First-principles data

5-layer stack of MoS2 in AbA BcB CaC BcB CbC stacking, sites lettered from the bottom, anions in capitals | LDA (remark: not checked against measurements) | mean on-site electrostatic potential of layer 2 with respect to that of layer 1 (layers labeled from the bottom): -68.4 mV | mean on-site electrostatic potential of layer 3 with respect to that of layer 2 (layers labeled from the bottom): -80.7 mV | mean on-site electrostatic potential of layer 4 with respect to that of layer 3 (layers labeled from the bottom): 78.1 mV | mean on-site electrostatic potential of layer 5 with respect to that of layer 4 (layers labeled from the bottom): -13.6 mV
5-layer stack of BN in Ab Bc Ab Ba Ab stacking, sites lettered from the bottom, anions in capitals | HSE06 on r²SCAN+rVV10 geometries (remark: not checked against measurements) | mean on-site electrostatic potential of layer 2 with respect to that of layer 1 (layers labeled from the bottom): 129.6 mV | mean on-site electrostatic potential of layer 3 with respect to that of layer 2 (layers labeled from the bottom): -111.1 mV | mean on-site electrostatic potential of layer 4 with respect to that of layer 3 (layers labeled from the bottom): -1.9 mV | mean on-site electrostatic potential of layer 5 with respect to that of layer 4 (layers labeled from the bottom): -22.2 mV
5-layer stack of WS2 in AbA BcB CbC AcA CbC stacking, sites lettered from the bottom, anions in capitals | rev-vdW-DF2 with spin-orbit coupling (remark: not checked against measurements) | mean on-site electrostatic potential of layer 2 with respect to that of layer 1 (layers labeled from the bottom): -51.9 mV | mean on-site electrostatic potential of layer 3 with respect to that of layer 2 (layers labeled from the bottom): 0.1 mV | mean on-site electrostatic potential of layer 4 with respect to that of layer 3 (layers labeled from the bottom): 60.2 mV | mean on-site electrostatic potential of layer 5 with respect to that of layer 4 (layers labeled from the bottom): -68.0 mV
4-layer stack of InSe in AbbA CaaC BccB CbbC stacking, sites lettered from the bottom, anions in capitals | r²SCAN+rVV10 (remark: not checked against measurements) | mean on-site electrostatic potential of layer 2 with respect to that of layer 1 (layers labeled from the bottom): 15.2 mV | number of electrons transferred per unit area from layer 1 to layer 2 above it: -0.42 ×10¹² cm⁻² | mean on-site electrostatic potential of layer 3 with respect to that of layer 2 (layers labeled from the bottom): 0.8 mV | number of electrons transferred per unit area from layer 2 to layer 3 above it: -0.30 ×10¹² cm⁻² | mean on-site electrostatic potential of layer 4 with respect to that of layer 3 (layers labeled from the bottom): -15.0 mV | number of electrons transferred per unit area from layer 3 to layer 4 above it: 0.14 ×10¹² cm⁻²
a 4-layer stack of H-MoTe2 in AbA BcB CbC BaB stacking, sites lettered from the bottom, anions in capitals | r²SCAN+rVV10 (remark: not checked against measurements) | mean on-site electrostatic potential of layer 2 with respect to that of layer 1 (layers labeled from the bottom): -43.2 mV | number of electrons transferred per unit area from layer 1 to layer 2 above it: 1.44 ×10¹² cm⁻² | mean on-site electrostatic potential of layer 3 with respect to that of layer 2 (layers labeled from the bottom): -2.5 mV | number of electrons transferred per unit area from layer 2 to layer 3 above it: 0.01 ×10¹² cm⁻² | mean on-site electrostatic potential of layer 4 with respect to that of layer 3 (layers labeled from the bottom): -56.2 mV | number of electrons transferred per unit area from layer 3 to layer 4 above it: 1.65 ×10¹² cm⁻²
5-layer stack of WSe2 in AbA BaB CbC BcB CbC stacking, sites lettered from the bottom, anions in capitals | rev-vdW-DF2 (remark: not checked against measurements) | mean on-site electrostatic potential of layer 2 with respect to that of layer 1 (layers labeled from the bottom): 10.7 mV | mean on-site electrostatic potential of layer 3 with respect to that of layer 2 (layers labeled from the bottom): 51.7 mV | mean on-site electrostatic potential of layer 4 with respect to that of layer 3 (layers labeled from the bottom): 0.5 mV | mean on-site electrostatic potential of layer 5 with respect to that of layer 4 (layers labeled from the bottom): -9.7 mV
4-layer MoSe2 with AbA BcB CaC BcB stacking, sites lettered from the bottom, anions in capitals | optB86b-vdW (remark: not checked against measurements) | mean on-site electrostatic potential of layer 2 with respect to that of layer 1 (layers labeled from the bottom): -42.2 mV | mean on-site electrostatic potential of layer 3 with respect to that of layer 2 (layers labeled from the bottom): -49.7 mV | mean on-site electrostatic potential of layer 4 with respect to that of layer 3 (layers labeled from the bottom): 39.4 mV